First-principles data

Mn at the Σ9 (221)[1-10] symmetric tilt grain boundary in fcc Cu (substitutional (Cu replaced), solute loading 5.21 atoms per nm²) was studied in r2SCAN + Landauer transport (remark: this method missed its lab check on pure metals' clean boundaries; what a magnetic solute adds depends strongly on the functional; may not be converged), where its impurity-induced excess boundary resistance (resistance × area) equals 0.094 fΩ m², its Sharvin-corrected specific resistance equals 0.344 fΩ m², its 1 − T̄ (T̄ = mean electron transmission probability) equals 28.2 % and its Landauer conductance per unit cross-sectional area equals 0.8191 ×10¹⁵ S/m².
N at the (10-12)[1-210] symmetric tilt grain boundary in hcp Ru (interstitial, 1.46 solute atoms per nm²) was studied in PBEsol + Landauer transport (remark: the same calculation in r2SCAN missed its lab check on pure metals' clean boundaries; may not be converged), where its impurity-induced excess boundary resistance (resistance × area) equals -0.035 fΩ m², its Sharvin-corrected specific resistance equals 0.509 fΩ m², its 1 − T̄ (T̄ = mean electron transmission probability) equals 46.9 % and its Landauer conductance per unit cross-sectional area equals 0.9212 ×10¹⁵ S/m².
Within PBEsol + Landauer transport, Co at the symmetric Σ11 (113)[1-10] tilt GB in face-centered cubic Ir (substitutional (Ir replaced), solute loading 1.17 atoms per nm²) (remark: the same calculation in r2SCAN missed its lab check on pure metals' clean boundaries; what a magnetic solute adds depends strongly on the functional; may not be converged) is found to have an impurity-induced excess boundary resistance (resistance × area) of 0.027 fΩ m², a Sharvin-corrected specific resistance of 0.306 fΩ m², a 1 − T̄ (T̄ = mean electron transmission probability) of 38.6 % and a Landauer conductance per unit cross-sectional area of 1.261 ×10¹⁵ S/m².
Within r2SCAN + Landauer transport, Mg at the Σ9 (114)[1-10] symmetric tilt grain boundary in bcc Mo (substituting for Mo, 2.37 solute atoms per nm²) (remark: this method missed its lab check on pure metals' clean boundaries; may not be converged) is found to have an impurity-induced excess boundary resistance (resistance × area) of 0.027 fΩ m², a Sharvin-corrected specific resistance of 0.917 fΩ m², a 1 − T̄ (T̄ = mean electron transmission probability) of 53.0 % and a Landauer conductance per unit cross-sectional area of 0.5775 ×10¹⁵ S/m².
substitutional Sn on Al sites at the Σ3 (112)[1-10] STGB in CsCl-structured NiAl (4.98 at/nm² of solute) was studied in PBEsol + Landauer transport (remark: the same calculation in r2SCAN missed its lab check on pure metals' clean boundaries; may not be converged), where its impurity-induced excess boundary resistance (resistance × area) equals 0.050 fΩ m², its Sharvin-corrected specific resistance equals 0.331 fΩ m², its 1 − T̄ (T̄ = mean electron transmission probability) equals 25.8 % and its Landauer conductance per unit cross-sectional area equals 0.7794 ×10¹⁵ S/m².
fcc Rh Σ5 (310)[001] symmetric tilt grain boundary with Al segregant (substitutional (Rh replaced), solute loading 4.38 atoms per nm²) was studied in LAK + Landauer transport (remark: the same calculation in r2SCAN missed its lab check on pure metals' clean boundaries; may not be converged), where its impurity-induced excess boundary resistance (resistance × area) equals 0.209 fΩ m², its Sharvin-corrected specific resistance equals 0.711 fΩ m², its 1 − T̄ (T̄ = mean electron transmission probability) equals 62.9 % and its Landauer conductance per unit cross-sectional area equals 0.8842 ×10¹⁵ S/m².
Within LAK + Landauer transport, S at the asymmetric 82° grain boundary (-1 3 -2)/(-1 0 1) in C54 TiSi2 (lowest arrangement found, 4.97 solute atoms per nm², with a the shortest axis and c the longest) (remark: the same calculation in r2SCAN missed its lab check on pure metals' clean boundaries; the solute changed the boundary's structure; a lower structure may exist) is found to have an impurity-induced excess boundary resistance (resistance × area) of 0.55 fΩ m², a Sharvin-corrected specific resistance of 2.53 fΩ m², a 1 − T̄ for electrons incident from the (-1 3 -2) grain (T̄ = mean transmission probability) of 61.4 %, a 1 − T̄ for electrons incident from the (-1 0 1) grain (T̄ = mean transmission probability) of 62.3 % and a Landauer conductance per unit cross-sectional area of 0.2446 ×10¹⁵ S/m².
Within r2SCAN + Landauer transport, substitutional P on Ru sites at the Σ3 (111)[1-10] STGB in CsCl-structured RuAl (6.49 at/nm² of solute) (remark: this method missed its lab check on pure metals' clean boundaries; the functionals differ widely on the added resistance; may not be converged) is found to have an impurity-induced excess boundary resistance (resistance × area) of 0.11 fΩ m², a Sharvin-corrected specific resistance of 1.61 fΩ m², a 1 − T̄ (T̄ = mean electron transmission probability) of 69.1 % and a Landauer conductance per unit cross-sectional area of 0.4291 ×10¹⁵ S/m².